PdSnSe3 (P21/m) by r²SCAN+D3(BJ)-ATM → electronic density of states near the Fermi level (within about 0.2 eV) 0.388 states/eV per atom
SrRh6GeAs3 (P-6m2), neutral As on the Rh site (12-fold site), 33-atom simulation cell by PBEsol → electronic density of states near the Fermi level (within about 0.4 eV) 0.469 states/eV per atom